{"formula": "SrMg2Hg2", "sg": "I4/mmm, #139", "case": "(100) biaxial strain, ε = +0.8%", "xc": "r²SCAN", "remark": "doubtful: the k-mesh, or the interpolation on it, may be too coarse", "strain perpendicular to the (100) plane [%]": -1.317}